(001) ZnAg2SiTe3S surface (#8) by r2SCAN => surface energy γ 0.3 J m⁻²
Sc2Hf2N3 (C2/m), (001) surface by r2SCAN => work function φ 3.1 eV
Hf2O (Pnnm), (120) surface by r2SCAN => surface energy γ 1.9 J m⁻²
SnRb (#142), temperature: 600, doping: 19 by r2SCAN => Fermi surface complexity factor at an electron concentration of 10¹⁹ cm⁻³ and 600 K 2.8, ratio of the maximum n-type power factor along the best axis to the worst-axis power factor at the same carrier concentration and 600 K 3.2, p-type complexity factor N_v*K* at 600 K and p = 10¹⁹ cm⁻³ 0.4, p-type power factor anisotropy at 600 K (best-axis peak over worst-axis value at the same doping) 1.2